Relaxed structures from a DFT study of the gas-phase protolysis RuCp2 + CH3C(O)OH → Ru(CH3C(O)O)Cp + CpH

They can include metastable forms and fragments. Learned potentials proposed many of the starting structures.

A free molecule (7 C, 8 H, 2 O and 1 Ru atoms, singlet), relaxed in ωB97X-D3(BJ):
18
pbc="F F F"
Ru -0.287 -0.175 -0.118
C 3.136 1.074 1.518
H 3.995 0.561 1.065
H 3.119 0.937 2.607
H 3.224 2.151 1.306
C 1.853 0.585 0.909
O 1.824 0.152 -0.288
O 0.764 0.624 1.569
C -1.809 0.508 -1.368
H -1.83 1.503 -1.814
C -1.222 -0.662 -1.955
H -0.705 -0.711 -2.912
C -1.371 -1.729 -1.021
H -0.994 -2.744 -1.145
C -2.092 -1.232 0.127
H -2.352 -1.807 1.015
C -2.372 0.146 -0.094
H -2.88 0.819 0.597

The products' complex (12 C, 14 H, 2 O and 1 Ru atoms, singlet), relaxed in ωB97X-D3(BJ):
29
pbc="F F F"
Ru -0.257 0.198 -0.454
C -1.457 -1.198 -1.545
H -1.079 -2.121 -1.981
C -1.975 -1.037 -0.229
H -2.032 -1.823 0.521
C -2.38 0.335 -0.062
H -2.824 0.776 0.829
C -2.156 1.002 -1.309
H -2.314 2.064 -1.498
C -1.577 0.081 -2.21
H -1.227 0.311 -3.216
C -0.188 -2.216 2.215
H -0.645 -3.112 2.644
C -0.589 -0.809 2.594
H -1.677 -0.635 2.542
C 0.241 0.055 1.659
H 0.495 1.081 1.934
C 1.102 -0.788 0.92
H 2.097 -0.51 0.563
C 0.772 -2.191 1.276
H 1.251 -3.062 0.822
C 2.916 2.399 -1.571
H 3.773 2.104 -0.945
H 3.173 2.199 -2.619
H 2.722 3.469 -1.414
C 1.72 1.583 -1.163
O 1.521 0.426 -1.644
O 0.893 2.009 -0.3
H -0.298 -0.59 3.639
